crystal & symmetry & method & result \\
\hline
(100)-oriented Th$_2$Cu$_7$Ga$_3$ surface & P2/m & r²SCAN & surface energy 1.58 J/m^2 \\
MgHgSe2 & Pmn21 & HSE06, on the structure from r²SCANh & high-frequency dielectric constant (HSE06) 6.26 \\
Nb$_3$Al$_2$C & P4$_1$32 & phonons alone in r²SCAN, at 300 K & electron mean free path λ at 300 K (r2SCAN, with any SOC correction) 5.2 nm; phonon contribution to the electrical resistivity at 300 K at the r2SCAN level, with any spin-orbit coupling (SOC) correction included 71.83 micro-ohm cm \\
γ2-Mn$_5$Al$_8$ & R3m & r²SCAN & V/N 14.5 Å³ per atom \\